DFT results

Ba2WTeO8 (I-4) / r2SCANh (remark: doubtful: it includes the strain energy of another functional's geometry) / energy of mixing from BaWO4 and BaTeO4 in the I41/a structure: 0.284 meV/atom